{"compound": "Si(CH3)(N(C(CH3)(NCH(CH3)2))(CH(CH3)2)) adsorbed on Co(0001)", "method": "rev-vdW-DF2", "total net Bader charge summed over the adsorbate atoms [e]": 0.17, "ΔΦ upon adsorption (1 adsorbate per 1.33 nm²) [eV]": -1.47, "largest harmonic frequency of the adsorbed species [1/cm]": 3093}